First-principles data

## ordered CdGeAs₀.₅P₁.₅ (#5)
DFT-PBEsol results
volume per atom: 22.8 Å³/atom

## Co₃Cr₂Ni₃ (#47)
r2SCAN+rVV10 results
average DOS within approximately ±0.4 eV of the Fermi level: 1.194 states/eV per atom
spin polarization near E_F: 23.80 %
maximum local spin moment: 2.193 μ_B